With PBEsol ΔSCF on r²SCAN+rVV10 geometries, we obtain for a surface Mg atom (bonded to 5 O, and to O of the adsorbate; 0.2 Å above the adsorbate-free surface's top heavy atom; one of 2 alike) beside intact adsorbed HCOOH on clean (100) surface of MgO (coverage 0.71 per nm²) (remark: its calibration, in a metal, may not carry over; at best metastable, as a reacted form is lower) a Mg 2p3/2 core-electron binding energy (CEBE) from the adsorbate-free substrate's vacuum level on a scale anchored to one measured line of 53.50 eV.